Computed values

When Au2 Cu2 Sb1 Sn1 (I4mm, No. 107) (+1% isotropic strain within the (001) plane) is calculated with MACE-MPA-0 (machine-learned potential), the lowest zone-center optical phonon frequency (negative if imaginary) is 18.21 cm-1.
When BaCa4Cd (P4/mmm) (-1.5% biaxial strain in the (001) plane) is calculated with HSEsol, the lowest zone-center optical phonon frequency (negative if imaginary) is 37.11 cm-1.